First-principles data

r2SCAN molecular dynamics run on p(2×2) asymmetric-dimer model of clean Si(100), one impact of a neutral 5 eV H atom, target at 0 K, bombarded at normal incidence, line of incidence 1.79 Å from Si in the surface plane and 0.84 Å from Si 1.4 Å beneath it, depth zero at the highest host atom, negative on the vacuum side (remark: the total energy wasn't well conserved; one trajectory, not a mean) finished: gain in potential energy (at 11.8 fs) = -0.40 eV, gain in potential energy (at 13.8 fs) = -1.09 eV, gain in potential energy (at 29.5 fs) = 4.50 eV, gain in potential energy (at 31.3 fs) = 0.06 eV, gain in potential energy (at 54 fs) = 0.43 eV, gain in potential energy (at 78 fs) = 1.06 eV
r2SCAN molecular dynamics run on (0001) plane of graphite, one impact of a neutral 48 eV Ar atom, normal impact, aim point at in-plane distances of 0.70 and 0.72 Å from two outermost-layer C atoms, sample at 0 K, depths referenced to the topmost host atom, negative outward (remark: one trajectory, not a mean) finished: gain in potential energy (at 183.2 fs) = 14.61 eV, gain in potential energy (at 349.5 fs) = 13.08 eV